At the PBEsol on HSE06 geometries level, the H(i)-Ga(Ti) complex in rutile (titanium(IV) oxide) (charge -1, spin 1/2, about C1 symmetry, nucleus: O with 3 Ti at 1.88 to 2.04 Å, 2.04 Å from the atom with the most spin) shows a ¹⁷O Fermi contact term of 3.57 MHz, an anisotropic part b of the ¹⁷O hyperfine interaction (A∥ = a_iso + 2b) of -1.62 MHz, a nuclear quadrupole coupling constant of ¹⁷O of 1.07 MHz and an integrated spin magnetization in the atom's Voronoi volume of 0.010 electrons.
According to DD-PBE0 on HSE06 geometries, the La(Hf)-La(Hf) complex in hafnon (hafnium(IV) silicate) (charge 0, spin 1, about C1 symmetry, nucleus: O with 1 Si at 1.60 Å, 1 Hf at 2.11 Å and 1 La at 2.52 Å, 7.0 Å from the atom with the most spin) (remark: the defect's images may have set the spin's place) has a ¹⁷O Fermi contact term of -6.60 MHz, an anisotropic part b of the ¹⁷O hyperfine interaction (A∥ = a_iso + 2b) of -15.3 MHz, a nuclear quadrupole coupling constant of ¹⁷O of 3.99 MHz and an integrated spin magnetization in the atom's Voronoi volume of 0.178 electrons.
At the DD-PBE0 on HSE06 geometries level, the Y(Al)-C(Al) complex in sapphire (aluminum(III) oxide) (charge 0, spin 1/2, about C1 symmetry, nucleus: O with 1 C at 1.38 Å, 2 Al at 1.94 to 2.17 Å and 1 Y at 2.29 Å, 1.38 Å from the atom with the most spin) shows a ¹⁷O Fermi contact term of -16.5 MHz, an anisotropic part b of the ¹⁷O hyperfine interaction (A∥ = a_iso + 2b) of -14.7 MHz, a nuclear quadrupole coupling constant of ¹⁷O of -9.26 MHz and an integrated spin magnetization in the atom's Voronoi volume of 0.073 electrons.
At the r2SCAN on HSE06 geometries level, Ti on Hf's site next to interstitial H in HfO2 (space group Pca21) (charge -2, spin 1/2, about C1 symmetry, nucleus: O with 2 Hf at 2.05 to 2.07 Å, 1 Ti at 2.08 Å and 1 H at 2.34 Å, 2.08 Å from the atom with the most spin) (remark: the electron may be partly the host's own; in a test radical the isotropic part was over 25% off the all-electron value) shows a ¹⁷O Fermi contact term of 3.40 MHz and an anisotropic part b of the ¹⁷O hyperfine interaction (A∥ = a_iso + 2b) of -1.17 MHz.
According to DD-PBE0 on HSE06 geometries, B on Mg's site next to a vacancy of O in MgO (space group Fm-3m) (charge 0, spin 1/2, about Cs symmetry, nucleus: O with 6 Mg at 2.05 to 2.12 Å, 4.18 Å from the atom with the most spin, mean of 2 alike) has a ¹⁷O Fermi contact term of -21.9 MHz, an anisotropic part b of the ¹⁷O hyperfine interaction (A∥ = a_iso + 2b) of -2.27 MHz, a nuclear quadrupole coupling constant of ¹⁷O of -0.14 MHz and an integrated spin magnetization in the atom's Voronoi volume of 0.017 electrons.
According to r2SCAN on HSE06 geometries, the S(O)-Li(Zn) complex in zincite (zinc monoxide) (charge 0, spin 1/2, about Cs symmetry, nucleus: O with 4 Zn at 1.95 to 1.99 Å, 3.34 Å from the atom with the most spin, mean of 2 alike) (remark: this charge is never the stable one; in a test radical the isotropic part was over 25% off the all-electron value) has a ¹⁷O Fermi contact term of -6.64 MHz and an anisotropic part b of the ¹⁷O hyperfine interaction (A∥ = a_iso + 2b) of -6.92 MHz.
According to DD-PBE0 on HSE06 geometries, the Hf(Ga)-Ca(Ga) complex in beta-gallium sesquioxide (space group C2/m) (charge +1, spin 1/2, on the Ga site with 6 O at a mean 2.00 Å and the Ga site with 6 O at a mean 2.00 Å, about C1 symmetry, nucleus: O with 3 Ga at 1.86 to 1.95 Å, 2.75 Å from the atom with the most spin) has a ¹⁷O Fermi contact term of -9.02 MHz, an anisotropic part b of the ¹⁷O hyperfine interaction (A∥ = a_iso + 2b) of -7.54 MHz, a nuclear quadrupole coupling constant of ¹⁷O of 6.74 MHz and an integrated spin magnetization in the atom's Voronoi volume of 0.040 electrons.
At the hybrid DFT (HSE06) level, the H(i)-Al(Y) complex in bixbyite yttrium sesquioxide (charge 0, spin 1/2, on the Y site with 6 O at a mean 2.28 Å, about C1 symmetry, nucleus: O with 4 Y at 2.27 to 2.28 Å and 1 H at 2.59 Å, 2.59 Å from the atom with the most spin) (remark: this charge is never the stable one) shows a ¹⁷O Fermi contact term of -12.4 MHz, an anisotropic part b of the ¹⁷O hyperfine interaction (A∥ = a_iso + 2b) of -6.45 MHz, a nuclear quadrupole coupling constant of ¹⁷O of -0.90 MHz, a η_EFG of 0.73, an integrated spin magnetization in the atom's Voronoi volume of 0.036 electrons and a local s-channel spin population (PAW-sphere projection) of 0.002 electrons.
At the DD-PBE0 on HSE06 geometries level, the Cr(Hf) defect in ordered Hf0.5Zr0.5O2 (space group Pc) (polar orthorhombic phase, Hf and Zr in alternate (001) planes, charge +1, spin 1/2, about C1 symmetry, nucleus: O with 1 Cr at 1.61 Å, 1 Hf at 2.61 Å and 1 Zr at 2.70 Å, 1.61 Å from the atom with the most spin) (remark: may be spin-contaminated) shows a ¹⁷O Fermi contact term of 13.0 MHz, an anisotropic part b of the ¹⁷O hyperfine interaction (A∥ = a_iso + 2b) of -10.6 MHz, a nuclear quadrupole coupling constant of ¹⁷O of 1.16 MHz and an integrated spin magnetization in the atom's Voronoi volume of -0.186 electrons.
According to r2SCAN on HSE06 geometries, Hf on Si's site next to Hf on Si's site in alpha-quartz SiO2 (space group P3221) (charge +1, spin 1/2, about C1 symmetry, nucleus: O with 2 Hf at 2.08 to 2.14 Å, with the most spin) (remark: in a test radical the isotropic part was over 25% off the all-electron value) has a ¹⁷O Fermi contact term of -90.3 MHz and an anisotropic part b of the ¹⁷O hyperfine interaction (A∥ = a_iso + 2b) of -120 MHz.
At the PBEsol on HSE06 geometries level, the Va(O)-Ti(Zr) complex in monoclinic zirconium(IV) oxide (charge +1, spin 1/2, on the O site with 3 Zr at a mean 2.09 Å, about C1 symmetry, nucleus: O with 1 Ti at 1.95 Å and 2 Zr at 2.11 to 2.17 Å, 1.95 Å from the atom with the most spin) shows a ¹⁷O Fermi contact term of 3.68 MHz, an anisotropic part b of the ¹⁷O hyperfine interaction (A∥ = a_iso + 2b) of -1.65 MHz and an integrated spin magnetization in the atom's Voronoi volume of 0.002 electrons.
According to r2SCAN on HSE06 geometries, the W(Ti) defect in tetragonal strontium titanium trioxide (charge +1, spin 1/2, about C1 symmetry, nucleus: O with 1 Ti at 1.95 Å, 1 W at 1.97 Å and 2 Sr at 2.74 to 2.76 Å, 1.97 Å from the atom with the most spin) (remark: some of the distortion may be the host's own; in a test radical the isotropic part was over 25% off the all-electron value) has a ¹⁷O Fermi contact term of 1.93 MHz and an anisotropic part b of the ¹⁷O hyperfine interaction (A∥ = a_iso + 2b) of -0.72 MHz.
At the r2SCAN on HSE06 geometries level, the In(Sn) defect in rutile tin(IV) oxide (space group P4_2/mnm) (charge +1, spin 1, about C2v symmetry, nucleus: O with 2 Sn at 2.17 to 2.18 Å and 1 In at 2.31 Å, with the most spin, mean of 2 alike) (remark: in a test radical the isotropic part was over 25% off the all-electron value) shows a ¹⁷O Fermi contact term of -43.8 MHz and an anisotropic part b of the ¹⁷O hyperfine interaction (A∥ = a_iso + 2b) of -54.9 MHz.
At the r2SCAN on HSE06 geometries level, Al on La's site next to a vacancy of O in hexagonal La2O3 (space group P-3m1) (charge -2, spin 1, on the O site with 4 La at a mean 2.39 Å, about C1 symmetry, nucleus: O with 4 La at 2.32 to 2.43 Å, 4.65 Å from the atom with the most spin, mean of 2 alike) (remark: the ground state is unsure; probably depends on the cell's size; in a test radical the isotropic part was over 25% off the all-electron value) shows a ¹⁷O Fermi contact term of -2.35 MHz and an anisotropic part b of the ¹⁷O hyperfine interaction (A∥ = a_iso + 2b) of -1.97 MHz.